Calculated properties

| formula | method | remark | result |
|---|---|---|---|
| interstitial H in amorphous In-Zn oxide (In:Zn = 1:2) | HSE06 + transition-state theory with r²SCAN prefactors | a learned potential made the glass; the activation energy is too high, to judge by measurements | standard deviation over samples of the activation energy of the defect's diffusivity at charge +1, 100 to 400 °C 0.13 eV |
| an O vacancy in amorphous In-Ga oxide (In:Ga = 1:5) | HSE06 (relaxed in HSE06) + transition-state theory with r²SCAN prefactors | a learned potential made the glass; not checked against measurements | standard deviation over samples of the activation energy of the defect's diffusivity at charge +2, 100 to 400 °C 0.26 eV |
| O-vacancy defect in a-In-Ga-Zn-O of metal composition In:Ga:Zn = 3:1:1 (atomic) | DD-PBE0 + transition-state theory with r²SCAN prefactors | a learned potential made the glass; not checked against measurements | standard deviation over samples of the activation energy of the defect's diffusivity at charge +2, 100 to 400 °C 0.36 eV |
| V_O in a-Ga-Zn-O (Ga:Zn = 1:1) | HSE06 + transition-state theory with r²SCAN prefactors | a learned potential made the glass; not checked against measurements | standard deviation over samples of the activation energy of the defect's diffusivity at charge +2, 100 to 400 °C 0.25 eV |
| a-InGaZnO4:H_i | HISS + transition-state theory with r²SCAN prefactors | a learned potential made the glass; the activation energy is too high, to judge by measurements | standard deviation over samples of the activation energy of the defect's diffusivity at charge +1, 100 to 400 °C 0.26 eV |
| V_O in a-In-Zn-O (In:Zn = 2:1) | DD-PBE0 + transition-state theory with r²SCAN prefactors | a learned potential made the glass; not checked against measurements | standard deviation over samples of the activation energy of the defect's diffusivity at charge +2, 100 to 400 °C 0.25 eV |
| O-vacancy defect in a-In-Ga-Zn-O of metal composition In:Ga:Zn = 1:1:4 (atomic) | DD-PBE0 + transition-state theory with r²SCAN prefactors | a learned potential made the glass; not checked against measurements | standard deviation over samples of the activation energy of the defect's diffusivity at charge +2, 100 to 400 °C 0.14 eV |
| interstitial H in a non-crystalline In-Ga-Zn mixed oxide (In:Ga:Zn = 1:4:1 by moles of metal) | HSE06 + transition-state theory with r²SCAN prefactors | a learned potential made the glass; the activation energy is too high, to judge by measurements | standard deviation over samples of the activation energy of the defect's diffusivity at charge +1, 100 to 400 °C 0.16 eV |
| V_O in a-In-Zn-O (In:Zn = 1:5) | r²SCAN + transition-state theory | a learned potential made the glass; not checked against measurements | standard deviation over samples of the activation energy of the defect's diffusivity at charge +2, 100 to 400 °C 0.26 eV |
| interstitial H in a non-crystalline In-Ga-Zn mixed oxide (In:Ga:Zn = 3:1:2 by moles of metal) | HISS + transition-state theory with r²SCAN prefactors | a learned potential made the glass; the activation energy is too high, to judge by measurements | standard deviation over samples of the activation energy of the defect's diffusivity at charge +1, 100 to 400 °C 0.19 eV |
| interstitial H in a non-crystalline In-Ga-Zn mixed oxide (In:Ga:Zn = 2:3:1 by moles of metal) | HISS + transition-state theory with r²SCAN prefactors | a learned potential made the glass; the activation energy is too high, to judge by measurements | standard deviation over samples of the activation energy of the defect's diffusivity at charge +1, 100 to 400 °C 0.13 eV |
| a-In2O3:H_i | DD-PBE0 + transition-state theory with r²SCAN prefactors | a learned potential made the glass; the activation energy is too high, to judge by measurements | standard deviation over samples of the activation energy of the defect's diffusivity at charge +1, 100 to 400 °C 0.09 eV |